Simulation summary

Ag2WS4 (I-42m) by r2SCAN+rVV10 -> energy of a vacancy of S in a face 2.37 eV
beta-GaS (P63/mmc) by r2SCAN+D4 -> energy of a vacancy of S in a face 3.28 eV